{"compound": "adatom of H on free-standing monolayer MoS2 (2H) under 2% biaxial tension", "method": "rev-vdW-DF2", "remark": "such values missed their lab check", "donor level (+/0) above Ev [eV]": 0.87, "donor level (+/0) below Ec [eV]": 0.44, "ε(+1/0) − E_vac [eV]": -5.19, "acceptor level (0/−) above Ev [eV]": 1.49, "acceptor level (0/−) below Ec [eV]": -0.18, "ε(0/-1) − E_vac [eV]": -4.57}
{"compound": "Cl-for-O substitution in a freestanding monolayer of SnO", "method": "rev-vdW-DF2", "remark": "the same atoms are lower as another defect; such values missed their lab check", "donor level (+/0) above Ev [eV]": 1.71, "donor level (+/0) below Ec [eV]": 1.34, "ε(+1/0) − E_vac [eV]": -3.88, "acceptor level (0/−) above Ev [eV]": 2.30, "acceptor level (0/−) below Ec [eV]": 0.74, "ε(0/-1) − E_vac [eV]": -3.28}
{"compound": "bixbyite In₂O₃", "space_group": "No. 206", "system": "complex formed by a native oxygen interstitial and a native oxygen interstitial, lowest-energy configuration for each charge state", "method": "DD-r2SCAN", "remark": "not checked against measurements", "donor level (+/0) above Ev [eV]": 1.52, "pressure coefficient of the (+1/0) transition level relative to the valence band maximum [meV/GPa]": -9, "∂(E_CBM − ε(+1/0))/∂P [meV/GPa]": 44}
{"compound": "CaF2", "space_group": "Fm-3m", "system": "Li on Ca's site", "method": "r2SCAN with HSE06 band edges", "remark": "the host's gap may be too narrow; the carriers probably lie mostly on the host's atoms; this method missed its lab check", "acceptor level (0/−) above Ev [eV]": 1.48, "acceptor level (0/−) below Ec [eV]": 7.97}
{"compound": "additional ruthenium atom in the amorphous Si₄O₅N₂ matrix", "system": "ensemble mean over amorphous models, lowest-energy site in each", "method": "PBEsol on r2SCAN geometries", "remark": "not checked against measurements; a learned potential made the glass; this method may prefer other sites", "double donor level (2+/+) above Ev [eV]": 0.35}
{"compound": "InN", "system": "vanadium substitutional on indium", "method": "DD-RSH-CAM + a hydrogenic model with r2SCAN's band mass", "remark": "an unsure finite-size correction; less sure for a partly filled d or f shell; this method missed its lab check", "double donor level (2+/+) above Ev [eV]": 0.66, "double donor level (2+/+) below Ec [eV]": 0.02, "donor level (+/0) above Ev [eV]": 0.68, "donor level (+/0) below Ec [eV]": 0.00}
{"compound": "monoclinic HfO₂", "system": "osmium substitutional on hafnium, net spin moment: 1 μB for charge -1, 0 μB for charge -2", "method": "HSE", "double acceptor level (−/2−) above Ev [eV]": 4.62, "double acceptor level (−/2−) below Ec [eV]": 1.10}
{"compound": "substitutional defect Si_Mo in an unsupported 2H-MoSe₂ sheet one monolayer thick", "method": "r2SCAN+rVV10+SOC", "remark": "such values missed their lab check", "donor level (+/0) above Ev [eV]": -0.16, "donor level (+/0) below Ec [eV]": 1.62, "ε(+1/0) − E_vac [eV]": -5.64, "acceptor level (0/−) above Ev [eV]": 0.85, "acceptor level (0/−) below Ec [eV]": 0.61, "ε(0/-1) − E_vac [eV]": -4.63}
{"compound": "substitutional defect Ti_Te in an unsupported 2H-MoTe₂ sheet one monolayer thick", "method": "dielectric-dependent range-separated hybrid r2SCAN", "remark": "the same atoms are lower as another defect; such values missed their lab check", "acceptor level (0/−) above Ev [eV]": 1.62, "acceptor level (0/−) below Ec [eV]": 0.28, "ε(0/-1) − E_vac [eV]": -3.78}
{"compound": "orthorhombic Sb2Se3", "space_group": "Pnma", "system": "P on Sb's site, on the 4c site with 6 Se neighbours at a mean 2.95 Å", "method": "HSE", "transition level (2+/0) above Ev [eV]": 0.30, "transition level (2+/0) below Ec [eV]": 1.16}
{"compound": "wurtzite CdS", "system": "zirconium substitutional on cadmium", "method": "DD-RSH-CAM", "remark": "less sure for a partly filled d or f shell", "double donor level (2+/+) above Ev [eV]": 2.22, "double donor level (2+/+) below Ec [eV]": 0.59}
{"compound": "anatase (TiO₂)", "system": "platinum substitutional on titanium", "method": "r2SCAN with HSE06 band edges", "remark": "spin-orbit coupling matters here, and is left out; less sure for a partly filled d or f shell; a charge may not be stable; the host's gap is unsure", "double donor level (2+/+) above Ev [eV]": 1.11, "double donor level (2+/+) below Ec [eV]": 2.52, "donor level (+/0) above Ev [eV]": 1.30, "donor level (+/0) below Ec [eV]": 2.33}
{"compound": "C interstitial inside the layer of free-standing monolayer 1T-SnS₂", "method": "dielectric-dependent range-separated hybrid r2SCAN", "remark": "the same atoms are lower as another defect; a charge is only barely stable; such values missed their lab check", "double acceptor level (−/2−) above Ev [eV]": 3.51, "double acceptor level (−/2−) below Ec [eV]": 0.08, "ε(-1/-2) − E_vac [eV]": -4.52}
{"compound": "monoclinic ordered Hf₀.₅Zr₀.₅O₂", "space_group": "No. 4", "system": "interstitial carbon, alloy with an ordered atomic arrangement", "method": "G0W0@r2SCAN + r2SCAN relaxation energies", "remark": "a lower state may be missing; an unsure finite-size correction; the host's gap may be too narrow; not converged with the cell's size; not checked against measurements", "transition level (4+/2+) above Ev [eV]": 2.55}
{"compound": "rutile GeO2", "space_group": "P42/mnm", "system": "interstitial W", "method": "r2SCAN with HSE06 band edges", "remark": "a lower state may be missing; the guest may have taken a host atom's site; spin-orbit coupling matters here, and is left out; less sure for a partly filled d or f shell; an unsure finite-size correction; the host's gap may be too narrow", "transition level (6+/5+) above Ev [eV]": 1.32, "transition level (6+/5+) below Ec [eV]": 2.43}
{"compound": "interstitial Te atom located within the sheet of suspended monolayer GaTe", "method": "HSE", "remark": "the same atoms are lower as another defect; one charge is never the lowest in HSE06 (negative U); such values missed their lab check", "acceptor level (0/−) above Ev [eV]": 2.41, "acceptor level (0/−) below Ec [eV]": -0.24, "ε(0/-1) − E_vac [eV]": -3.32, "double acceptor level (−/2−) above Ev [eV]": 2.10, "double acceptor level (−/2−) below Ec [eV]": 0.08, "ε(-1/-2) − E_vac [eV]": -3.63}
{"compound": "4H-SiC", "system": "sulfur substitutional on carbon, h configuration on the C sublattice, M(q = +2) = 0 μ_B, M(q = +1) = 1 μ_B", "method": "HSE", "double donor level (2+/+) above Ev [eV]": 2.59, "double donor level (2+/+) below Ec [eV]": 0.55}
{"compound": "Sn on Se's site in free-standing monolayer InSe", "method": "dielectric-dependent range-separated hybrid r2SCAN", "remark": "the defect holds the carrier little better than the perfect sheet does; such values missed their lab check", "double donor level (2+/+) above Ev [eV]": -0.01, "double donor level (2+/+) below Ec [eV]": 3.18, "ε(+2/+1) − E_vac [eV]": -6.95}
{"compound": "diamond-cubic Ge", "space_group": "Fd-3m", "system": "Ba on Ge's site", "method": "HSE", "remark": "an unsure finite-size correction; a charge may not be stable; not converged with the cell's size; spin-orbit coupling matters here, and is left out; this method missed its lab check", "double acceptor level (−/2−) above Ev [eV]": 0.53, "double acceptor level (−/2−) below Ec [eV]": 0.23}
{"compound": "F on Se's site beside a vacancy of Se in the same plane in free-standing monolayer 2H-WSe2", "method": "r2SCAN+rVV10", "remark": "such values missed their lab check", "double acceptor level (−/2−) above Ev [eV]": 2.24, "double acceptor level (−/2−) below Ec [eV]": -0.54, "ε(-1/-2) − E_vac [eV]": -3.10}
{"compound": "an extra Co atom in fluorosilicate glass (SiOF) with 7% F", "system": "mean over cells' lowest sites", "method": "r²SCAN", "remark": "not checked against measurements; the glass is a bond-switching model", "double donor level (2+/+) above Ev [eV]": 1.78, "donor level (+/0) above Ev [eV]": 4.33, "acceptor level (0/−) above Ev [eV]": 4.68}
{"compound": "β-Ga₂O₃", "space_group": "No. 12", "system": "lithium substitutional on gallium, Ga site, CN = 4 (O), d_avg = 1.84 Å, M = 1 μB (q = -1), 0 μB (q = -2), metastable at q = -2", "method": "r²SCAN", "remark": "this method missed its lab check", "double acceptor level (−/2−) above Ev [eV]": 1.00, "double acceptor level (−/2−) below Ec [eV]": 2.02}
{"compound": "monoclinic ordered In₀.₁₂₅Al₀.₈₇₅N", "space_group": "No. 8", "system": "germanium substitutional on indium, alloy with an ordered atomic arrangement", "method": "HSE06 + a hydrogenic model with r2SCAN's band mass", "remark": "the host's gap may be too narrow; this method missed its lab check", "donor level (+/0) above Ev [eV]": 4.50, "donor level (+/0) below Ec [eV]": 0.05}
{"compound": "InP", "system": "carbon substitutional on indium", "method": "HSE", "remark": "this method missed its lab check", "donor level (+/0) above Ev [eV]": 1.03, "donor level (+/0) below Ec [eV]": 0.39}